First-principles data

[RPBE//rev-vdW-DF2] acac(ads) + H2O(ads) → Hacac(ads) + OH(ads) on Mo(321), Hacac: acetylacetone (enol), acac: acetylacetonate (remark: not checked against measurements): reaction energy (each species adsorbed separately) = -0.65 eV
[r2SCAN+rVV10//rev-vdW-DF2] surface step Ru(CH3)* + H* → Ru* + CH4* on a Ru(0001) surface (remark: this method puts whole depositions too far uphill): reaction energy (each species adsorbed separately) = 0.54 eV